Task: estimate the r2SCAN+U result for a random alloy of Ta2V0.333Mg0.667O6 (P42/mnm).
Answer: average V–O nearest-neighbor distance 2.12 Å and average Mg–O nearest-neighbor distance 2.10 Å

Q: What does r2SCAN with HSE06 band edges give for a Si interstitial in cubic perovskite strontium metasilicate (remark: further charges may be stable)?
A: The (4+/2+) thermodynamic transition level above the valence band edge is 1.70 eV, the (4+/2+) thermodynamic transition level below the conduction band edge is 3.01 eV, the (2+/1+) thermodynamic transition level above the valence band edge is 4.67 eV, the (2+/1+) thermodynamic transition level below the conduction band edge is 0.04 eV, the (1+/0) thermodynamic transition level above the valence band edge is 4.70 eV and the (1+/0) thermodynamic transition level below the conduction band edge is 0.01 eV.

Task: estimate the r²SCAN result for a neutral vacant Ta site in Ta3S2 (Aem2, orthorhombic) (site 8d at 0.1 0.11 0.25, Ta-rich).
Answer: defect formation enthalpy ΔH_f 4.11 eV

Q: What does r2SCAN+rVV10 with HSE06 band edges give for Mg on Bi's site in Bi2Te3 (C2/m) (site 4i at 0.23 0 0.69, in the growth that favours it most)?
A: The formation energy at the VBM for charge state +1 is 0.38 eV and the formation energy at the VBM for charge state -1 is 1.21 eV.